First-principles data

IrO₆Y₃ (space group R3̄)
functional: DFT (r2SCAN)
κL along the highest-κ direction at 300 K (r2SCAN, BTE): 9.48 W/m-K